Calculations on Tm3Cu4Ge4 (space group Immm, no. 71) with DFT-r2SCAN yield a density of 9.40 g cm⁻³, an energy relative to competing phases of -36 meV atom⁻¹ and a density of states at the Fermi energy of 0.19 per eV per atom. With DFT-r2SCAN, we obtain for Ti8TaV15O56 (space group R3, no. 146) a density of 2.95 g cm⁻³, an energy relative to competing phases of 14 meV atom⁻¹ and a cohesion energy of 6.20 eV atom⁻¹. Calculations on NaSrHg (space group P4/nmm, no. 129) with r2SCAN+rVV10 yield a density of 5.01 g cm⁻³, an energy relative to competing phases of 112 meV atom⁻¹, a cohesion energy of 1.55 eV atom⁻¹ and a density of states at the Fermi energy of 0.49 per eV per atom. With DFT-r2SCAN, we obtain for BiInTeO6 (space group P-31c) a density of 7.32 g cm⁻³, an energy relative to competing phases of 22 meV atom⁻¹ and a cohesion energy of 4.07 eV atom⁻¹.